DFT results

O interstitial in 3:1:1 (In:Ga:Zn) amorphous In-Ga-Zn oxide, site-averaged by DD-PBE0 (remark: a learned potential made the glass; not checked against measurements; it may sooner change its charge at most sites; a lower hop is often missed) → lowest single-hop barrier (charge -2, the spare oxide ion moves on) 0.91 eV, lowest single-hop barrier (charge 0, the O-O bond passes to another pair of O) 1.45 eV
O interstitial in 2:3:1 (In:Ga:Zn) amorphous In-Ga-Zn oxide, site-averaged by HSE06 (relaxed in HSE06) (remark: a learned potential made the glass; not checked against measurements; it may sooner change its charge at some sites; a lower hop is often missed) → lowest single-hop barrier (charge -2, the spare oxide ion moves on) 0.85 eV